Ti10PdPt (C2/m) by EAM (force field) (remark: doubtful: the cell and its end members may not have kept one structure) => energy of mixing from Ti5Pd and Ti5Pt in the Cmmm structure 2.226 meV/atom